Computed values

Calculations on a surface In atom (bonded to 6 O; 1.7 Å below the adsorbate-free surface's top heavy atom) beside reacted HCl (split into Cl (on In) and H (on O)) on hydroxylated cubic bixbyite In2O3(111) (3.4 bridging OH/nm²) (surface coverage 0.56 nm⁻²) with r2SCAN on r2SCAN+rVV10 geometries (remark: other products may be lower) yield a Q_Bader of In (ground state) of 1.93 e and an In Bader charge (core-hole state, incl. hole charge) of 2.36 e.

With r2SCAN, we obtain for S_As-H_i in CuAu-type GaInAs2 (In and Ga in alternate (001) planes (the real alloy is mostly random), charge 0, atom: In with 1 S at 2.57 Å and 3 As at 2.61 to 2.63 Å, 2.6 Å from the defect) a QTAIM atomic charge of In in the ground state of 0.81 e and a change in In Bader charge relative to the perfect crystal of 0.10 e.

Calculations on Hf on In's site in zinc-blende InP in F-43m (charge +1, atom: In with 4 P at 2.55 to 2.60 Å, 4.2 Å from the defect) with r2SCAN yield a QTAIM atomic charge of In in the ground state of 0.83 e and a change in In Bader charge relative to the perfect crystal of 0.01 e.